First-principles data

Si(001)-(2×1), bare except at the reaction site, reaction Al(CH3)2* → AlCH3* + CH3* (decomposition of an adsorbed fragment; the group's CH3 moves to a surface Si atom that is three or more bonds from its site, and its Al atom bonds to a surface Si atom that is two bonds from its site) at the two atoms of one dimer (Si-Al(CH3)2 and Si-CH3), 2.36 nm² supercell by transition-state theory on HSE06-D3(BJ)//r²SCAN+rVV10 (remark: r2SCAN+rVV10 missed its lab check on barriers; a state with two lone dangling bonds may have a lower, spin-polarized form; the surface rearranged as it relaxed) => decadic logarithm of the kinetic constant in 1/s from the starting configuration of the reaction path at 400 °C 10.0, decadic logarithm of the kinetic constant in 1/s from the starting configuration of the reaction path at 600 °C 10.6, decadic logarithm of the kinetic constant in 1/s from the starting configuration of the reaction path at 800 °C 10.9, decadic logarithm of the kinetic constant in 1/s from the starting configuration of the reaction path at 1000 °C 11.2
α-cristobalite SiO2(101) with 4.9 single silanols per nm², reaction O-Mg(C5H5)* + H2O + H2O → O-Mg(OH)* + CpH + H2O (co-reactant's ligand exchange; following O-H* + MgCp2 → O-Mg(C5H5)* + CpH; the grafted Mg is bonded to one O and one OH of the surface), 1.63 nm² cell by transition-state theory on ωB97M-V//r²SCAN+rVV10 with a CCSD(T) cluster correction (remark: r2SCAN+rVV10 missed its lab check on barriers; the products lie above the transition state) => log10(k/s⁻¹) from the adsorbed state at 100 °C -5.2, log10(k/s⁻¹) from the adsorbed state at 200 °C -1.5, log10(k/s⁻¹) from the adsorbed state at 300 °C 0.9, log10(k/s⁻¹) from the adsorbed state at 400 °C 2.6
otherwise adsorbate-free GaN(11-20) surface, reaction NH2* → NH* + H* (decomposition of an adsorbed fragment; the group's H moves to a surface N atom that is three or more bonds from its site, and its N atom bonds to a surface Ga atom that is two bonds from its site) at two bonded surface atoms (Ga-NH2 and N-H), 1.14 nm² supercell by transition-state theory on HSE06-D3(BJ)//r²SCAN+rVV10 (remark: r2SCAN+rVV10 missed its lab check on barriers) => log k (base 10, s⁻¹), 700 °C 3.8, log k (base 10, s⁻¹), 900 °C 5.3, log k (base 10, s⁻¹), 1100 °C 6.3
clean Si(001)-(2×1) surface, ε_xx = ε_yy = +1.5%, reaction S (adatom) + Si (top layer) → S (top layer) + Si (adatom) (an adatom's exchange into the top layer), 2.44 nm² supercell by transition-state theory on HSE06-D3(BJ)//r²SCAN+rVV10 (remark: not checked against measurements; a bare dimer is flat rather than buckled in some state; a higher saddle may lie on the way; a structure isn't fully relaxed; its electronic state is in doubt; on this stretched face a flat dimer may be lower; the path was followed in a higher electronic state) => log k (base 10, s⁻¹), 400 °C -1.1, log k (base 10, s⁻¹), 600 °C 2.2, log k (base 10, s⁻¹), 800 °C 4.3, log k (base 10, s⁻¹), 1000 °C 5.7
Ru(0001) with 1.0×10¹⁴ cm⁻² Br adsorbed on the terrace, etch step *RuBr + *Br → RuBr2(g) (the Ru is an adatom, and takes Br from the terrace), 1.01 nm² supercell by transition-state theory on rev-vdW-DF2//r²SCAN+rVV10 (remark: not checked against measurements; a higher saddle may lie on the way; its electronic state is in doubt; the products lie above the transition state) => base-10 logarithm of the rate constant over the barrier, in s⁻¹, at 25 °C 9.0, base-10 logarithm of the rate constant over the barrier, in s⁻¹, at 250 °C 10.3, base-10 logarithm of the rate constant over the barrier, in s⁻¹, at 600 °C 11.0
non-crystalline InGaZnO4 with 6.9 surface OH per nm², reaction O-H* + O-SiCl3* → (O)2SiCl2* + HCl (later ligand exchange; following O-H* + SiCl4 → O-SiCl3* + HCl; the grafted Si is bonded to one O of the surface), 1.16 nm² supercell by transition-state theory on ωB97M-V//r²SCAN+rVV10 (remark: r2SCAN+rVV10 missed its lab check on barriers; may be largely strain; one patch of a glass that a learned potential made) => log k (base 10, s⁻¹), 100 °C 4.2, log k (base 10, s⁻¹), 200 °C 5.6, log k (base 10, s⁻¹), 300 °C 6.6, log k (base 10, s⁻¹), 400 °C 7.2
β-Si3N4(0001) with 6.0 NH2 and 6.0 NH per nm², reaction N-H* + MgCp2 → N-Mg(C5H5)* + CpH (first ligand exchange), 1.50 nm² cell by transition-state theory on ωB97M-V//r²SCAN+rVV10 (remark: r2SCAN+rVV10 missed its lab check on barriers; a higher saddle may lie on the way) => log10(k/s⁻¹) from the adsorbed state at 100 °C -6.6, log10(k/s⁻¹) from the adsorbed state at 200 °C -2.5, log10(k/s⁻¹) from the adsorbed state at 300 °C 0.1, log10(k/s⁻¹) from the adsorbed state at 400 °C 1.9
m-HfO2(-111) surface with mixed hydroxylation, 2.3 bridging and 2.3 terminal OH per nm², reaction O-H* + (O)2Hf(C5H5)(NMe2)* → (O)3Hf(C5H5)* + HNMe2 (later ligand exchange; following O-H* + HfCp(NMe2)3 → O-Hf(C5H5)(NMe2)2* + HNMe2 and then O-H* + O-Hf(C5H5)(NMe2)2* → (O)2Hf(C5H5)(NMe2)* + HNMe2; the grafted Hf is bonded to three O of the surface), 1.31 nm² supercell by transition-state theory on HSE06-D3(BJ)//r²SCAN+rVV10 (remark: r2SCAN+rVV10 missed its lab check on barriers; the products lie above the transition state) => log k (base 10, s⁻¹), 100 °C -4.8, log k (base 10, s⁻¹), 200 °C -1.0, log k (base 10, s⁻¹), 300 °C 1.5, log k (base 10, s⁻¹), 400 °C 3.2